Computed values

- YScAlN3 (space group P3m1), +2% uniaxial strain along [0001]: GW (G0W0 from PBE) calculated minimum direct band gap 2.335 eV
- orthorhombic CdLi2SiS2Te2 (space group Fmm2, no. 42): r2SCAN meta-GGA (remark: doubtful) static εr 9
- hexagonal GaIn2LuO6 (space group P-6m2, no. 187): PET-OMat-S (machine-learned potential) cell volume per atom 13 A^3/atom
- hexagonal InMn (space group P6/mmm, no. 191): r2SCAN meta-GGA (remark: without LO-TO splitting) highest optical phonon frequency at Γ 250 cm^-1
- orthorhombic GaAlSrPo4 (space group I222, no. 23): r2SCAN meta-GGA calculated electronic band gap 0.6 eV
- tetragonal NiMoTi2 (space group P4/mmm, no. 123): HSE06 hybrid DFT formation energy per atom -0.2 eV/atom
- monoclinic GaIn2AsPSb (space group Cm, no. 8), +2.25% [100]/[010] shear strain: DFT (PBEsol) ΔE vs. the undeformed cell 0.982 meV/atom, stress in shear 0.515 GPa
- tetragonal SnCu6W (space group P4/mmm, no. 123), in the WRh6Sn lattice: HSE06 hybrid DFT electronic density of states near the Fermi level (within about 0.2 eV) 0.345 states/eV per atom
- Cu2CdTiS2Se2 (space group C2): r2SCAN meta-GGA wavenumber of the lowest-lying optical phonon at the Brillouin zone centre (negative if imaginary) 54.32 cm^-1
- LuScTe2BrCl (space group Pmm2), +1.5% biaxial strain in the (001) plane: PET-OMAD-S+D3(BJ) (machine-learned potential) ΔE vs. the undeformed cell 3.808 meV/atom, mean in-plane normal stress in the tension-positive convention 1.384 GPa
- La3AsP (space group C2/m): r2SCAN meta-GGA volumetric mass density 5.223 g/cm3, average nearest-neighbor distance 2.955 angstrom, cell parameter a 22.15 angstrom, lattice parameter b 4.287 angstrom, unit cell dimension c 7.426 angstrom, β angle of the conventional unit cell 109.5 °
- cubic AlRuBa2O6 (space group Fm-3m, no. 225), +1.5% [110]/[001] shear strain: HSE06 hybrid DFT (remark: not the ground state) net spin moment 0.3 μB per atom
- rhombohedral InSe: DD-r2SCANH calculated electronic band gap 1.4 eV; vs measured: band gap = 1.26 eV (γ, single crystal, 300 K, direct)
- monoclinic Mo2WSTe3Se2 (space group Cm, no. 8), under biaxial strain of +3% in the (001) plane, other dimensions fixed: HSE06 hybrid DFT calculated electronic band gap 0.9 eV
- hexagonal Ni5Pt (space group P-6m2, no. 187), biaxial ε∥ = -0.75%, (0001) plane: PET-OMat-S (machine-learned potential) cell volume per atom 12 A^3/atom
- tetragonal CoAuP (space group P4/nmm, no. 129): r2SCAN meta-GGA volumetric mass density 11.38 g/cm3, average nearest-neighbor distance 2.280 angstrom, cell parameter a 3.891 angstrom, unit cell dimension c 5.533 angstrom, mean distance between the Au site and its first-shell neighbors 2.387 angstrom
- orthorhombic ZnCuRbSe2 (space group Cmme, no. 67): HISS cell volume per atom 26 A^3/atom
- monoclinic Tl2RbKO2 (space group Cm, no. 8): r2SCAN meta-GGA static εr 10
- tetragonal Al6Cu2Pt3Ru (space group I4mm, no. 107): PET-MAD-S 1.6 (machine-learned potential) ΘD (elastic) 339.0 K
- tetragonal Al3NiPd2 (space group P4/mmm, no. 123): r2SCAN meta-GGA room-temperature resistivity 8 micro-ohm cm
- Al2CO (space group I-42d): r2SCAN meta-GGA wavenumber of the lowest-lying optical phonon at the Brillouin zone centre (negative if imaginary) 277.2 cm^-1, isotropic average of the lattice thermal conductivity tensor at 300 K 42.16 W/(m·K), 300 K lattice thermal conductivity (LTC) transverse to the c axis 39.64 W/(m·K), lattice thermal conductivity κL along c at 300 K 47.19 W/(m·K), average κL at 300 K (isotopically pure) 42.23 W/(m·K)
- cubic Al4ZrHf (space group F-43m, no. 216): PET-MAD-S 1.6 (machine-learned potential) longitudinal wave velocity of the polycrystalline aggregate 6.369 km s⁻¹, shear sound speed (polycrystalline) 4.010 km s⁻¹, ΘD (elastic) 509.3 K
- trigonal Cd2MgO3 (space group P-3m1, no. 164): PBEsol+U cell volume per atom 12 A^3/atom
- beta-SeO2, under biaxial strain of +1.6% in the (001) plane, other dimensions fixed: PBE0 calculated minimum direct band gap 5.966 eV